When Ti3Ag (space group No. 221) is calculated with PBEsol, the formation energy is 0.07 eV per atom.